crystal & space group & theory & ρ [g cm⁻³] & formation energy with respect to competing phases [meV per atom] & DOS at the Fermi level [per eV per atom] \\
\hline
SmNi2Sb2 & P4/nmm & DFT-r2SCAN & 8.71 & 28 & 0.39 \\